First-principles data

Formula  Symmetry  System  Theory  Remark  Activation energy of diffusion at a fixed vacancy concentration [eV]
ZrSi2  Cmcm  Au migration by the vacancy mechanism, on Zr's site, paired with a vacancy of Zr, axes c < a < b  PBEsol on r2SCAN geometries  the same calculation in r2SCAN missed its lab check  3.59
cubic ScAl  Pm-3m, #221  Pd diffusion via vacancies, substituting for Sc, as a complex with a vacant Sc site  optB86b-vdW on r2SCAN geometries  the same calculation in r2SCAN missed its lab check; the whole cell distorts, so it may depend on the cell's size; may not be converged with the cell's size; an upper bound  1.45
tetragonal MoSi₂  I4/mmm, #139  Bi diffusion via vacancies, substituting for Si, as a complex with a vacant Si site  PBEsol on r2SCAN geometries  the same calculation in r2SCAN missed its lab check; may not be converged with the cell's size  -0.05
cubic RuTi  Pm-3m, #221  La diffusion via vacancies, substituting for Ti, as a complex with a vacant Ti site  PBEsol on r2SCAN geometries  the same calculation in r2SCAN missed its lab check; an upper bound  2.17
hexagonal Ti₂AlC  P6₃/mmc, #194  Y diffusion via vacancies, substituting for Al, as a complex with a vacant Al site  optB86b-vdW on r2SCAN geometries  the same calculation in r2SCAN missed its lab check  0.83
PtAl2  Fm-3m  Ti migration by the vacancy mechanism, on Al's site, paired with a vacancy of Al  PBEsol on r2SCAN geometries  the same calculation in r2SCAN missed its lab check  0.99
tetragonal Ru₂Al₃  I4/mmm, #139  vanadium diffusion via vacancies, substituting for Ru, as a complex with a vacant Ru site  optB86b-vdW on r2SCAN geometries  the same calculation in r2SCAN missed its lab check; an upper bound  2.99
trigonal V₂N  P-31m, #162  Ga diffusion via vacancies, V-site substitutional–vacancy pair, vacancy also on the V site  DFT (r2SCAN)  this method missed its lab check  2.38
cubic IrAl  Pm-3m, #221  Rh diffusion via vacancies, substituting for Ir, as a complex with a vacant Ir site  DFT (r2SCAN)  this method missed its lab check; the ideal crystal is unstable in this method; an upper bound  5.11